Calculated properties

PBEsol on r2SCAN geometries gives an extra Rh atom in amorphous TiSi2O6 (charge 0, mean over cells) (remark: not checked against measurements; a learned potential made the glass) a barrier to migrate 10 Å from its lowest site of 1.17 eV.

DD-PBE0 on r2SCAN geometries gives an extra Rh atom in amorphous SiO2 of low density (charge +1, mean over cells) (remark: not checked against measurements; the glass is a bond-switching model) a barrier to migrate 10 Å from its lowest site of 0.52 eV.

HSE06 on r2SCAN geometries predicts that a single interstitial Mo atom in a-GeS2 (charge q = +1, average of all cells) (remark: not checked against measurements; a learned potential made the glass; the guest binds to a flaw of the glass in some cells; a lower path may be missing) has a barrier to migrate 10 Å from its lowest site of 2.71 eV.

HSE06 on r2SCAN geometries predicts that Ge interstitial in amorphous SiBCN with an H content of 8% (charge q = 0, average of all cells) (remark: not checked against measurements; the glass is a bond-switching model; the guest binds to a flaw of the glass in some cells; a lower path may be missing) has a barrier to migrate 10 Å from its lowest site of 2.71 eV.

r2SCAN meta-GGA predicts that an extra K atom in amorphous HfSiO4 (charge +1, mean over cells) (remark: not checked against measurements; a learned potential made the glass; a lower path may be missing) has a barrier to migrate 10 Å from its lowest site of 2.78 eV.

PBEsol on r2SCAN geometries predicts that a single interstitial Ir atom in a-MgSiO3 (charge q = 0, average of all cells) (remark: not checked against measurements; a learned potential made the glass) has a barrier to migrate 10 Å from its lowest site of 2.23 eV.

r2SCAN meta-GGA gives a single interstitial Mn atom in a-HfSiO4 (charge q = 0, average of all cells) (remark: not checked against measurements; a learned potential made the glass; a lower path may be missing) a barrier to migrate 10 Å from its lowest site of 1.98 eV.

PBEsol on r2SCAN geometries gives a single interstitial Ag atom in a-HfSiO4 (charge q = +1, average of all cells) (remark: not checked against measurements; a learned potential made the glass) a barrier to migrate 10 Å from its lowest site of 1.03 eV.

r2SCAN+rVV10 on r2SCAN geometries predicts that a single interstitial Ga atom in a-La2O3 (charge q = +3, average of all cells) (remark: not checked against measurements; a learned potential made the glass) has a barrier to migrate 10 Å from its lowest site of 3.26 eV.

r2SCAN meta-GGA gives a single interstitial W atom in a-Al3O3N (charge q = 0, average of all cells) (remark: not checked against measurements; a learned potential made the glass; charge or spin leaves the guest in some cells; an electronic state is unsure; a lower path may be missing) a barrier to migrate 10 Å from its lowest site of 4.43 eV.

r2SCAN+rVV10 on r2SCAN geometries predicts that an extra Ag atom in fluorosilicate glass (SiOF) with 7% F (charge q = 0, average of all cells) (remark: not checked against measurements; the glass is a bond-switching model) has a barrier to migrate 10 Å from its lowest site of 0.76 eV.

r2SCAN+rVV10 on r2SCAN geometries predicts that an extra Ge atom in amorphous TiO2 (charge +4, mean over cells) (remark: not checked against measurements; a learned potential made the glass; a lower path may be missing) has a barrier to migrate 10 Å from its lowest site of 2.88 eV.

HSE06 on r2SCAN geometries gives an extra Ga atom in densified amorphous SiO2 (charge +1, mean over cells) (remark: not checked against measurements; the glass is a bond-switching model) a barrier to migrate 10 Å from its lowest site of 1.69 eV.

r2SCAN meta-GGA gives a single interstitial Ru atom in a-Sc2O3 (charge q = +2, average of all cells) (remark: not checked against measurements; a learned potential made the glass; an electronic state is unsure; a lower path may be missing; the glass settles at the lowest site, which raises the barrier) a barrier to migrate 10 Å from its lowest site of 3.01 eV.

r2SCAN meta-GGA gives an extra Rh atom in densified amorphous SiO2 (charge 0, mean over cells) (remark: not checked against measurements; the glass is a bond-switching model) a barrier to migrate 10 Å from its lowest site of 1.09 eV.

r2SCAN meta-GGA predicts that a single interstitial K atom in a-Y2O3 (charge q = +1, average of all cells) (remark: not checked against measurements; a learned potential made the glass) has a barrier to migrate 10 Å from its lowest site of 3.09 eV.

r2SCAN meta-GGA gives a single interstitial Mo atom in a-Ge2As3Se5 (charge q = 0, average of all cells) (remark: not checked against measurements; a learned potential made the glass; charge or spin leaves the guest in some cells; the guest binds to a flaw of the glass in some cells; a lower path may be missing; a saddle is unconfirmed) a barrier to migrate 10 Å from its lowest site of 2.40 eV.

r2SCAN+rVV10 on r2SCAN geometries gives a single interstitial Mo atom in a-MgSiO3 (charge q = +1, average of all cells) (remark: not checked against measurements; a learned potential made the glass; an electronic state is unsure) a barrier to migrate 10 Å from its lowest site of 2.81 eV.

HSE06 on r2SCAN geometries gives an extra scandium atom in amorphous hydrogenated silicon carbide (a-SiC:H) with H content of 42% (charge q = +1, average of all cells) (remark: not checked against measurements; the glass is a bond-switching model; a lower path may be missing) a barrier to migrate 10 Å from its lowest site of 3.11 eV.

r2SCAN+rVV10 on r2SCAN geometries gives an extra Ru atom in amorphous Nb2O5 (charge +3, mean over cells) (remark: not checked against measurements; a learned potential made the glass; a lower path may be missing) a barrier to migrate 10 Å from its lowest site of 1.99 eV.

DD-PBE0 on r2SCAN geometries predicts that an extra Mg atom in amorphous WO3 (charge +2, mean over cells) (remark: not checked against measurements; a learned potential made the glass; a saddle is unconfirmed) has a barrier to migrate 10 Å from its lowest site of 1.99 eV.

r2SCAN+rVV10 on r2SCAN geometries predicts that a single interstitial Mo atom in a-As2Se3 (charge q = 0, average of all cells) (remark: not checked against measurements; a learned potential made the glass; a saddle is unconfirmed; a lower path may be missing; the guest binds to a flaw of the glass in some cells; the glass settles at the lowest site, which raises the barrier) has a barrier to migrate 10 Å from its lowest site of 2.41 eV.

DD-PBE0 on r2SCAN geometries predicts that an extra Ni atom in densified amorphous SiO2 (charge q = 0, average of all cells) (remark: not checked against measurements; the glass is a bond-switching model; an electronic state is unsure) has a barrier to migrate 10 Å from its lowest site of 2.18 eV.

r2SCAN+rVV10 on r2SCAN geometries predicts that a single interstitial Rh atom in a-La2Si2O7 (charge q = 0, average of all cells) (remark: not checked against measurements; a learned potential made the glass) has a barrier to migrate 10 Å from its lowest site of 1.72 eV.